{"compound": "Sc₂Mg₃", "space_group": "R3̄m", "method": "r2SCAN meta-GGA", "ρλ along the worst axis [×10⁻¹⁶ Ω m²]": 19.6, "degree of spin polarization of the current [%]": -23}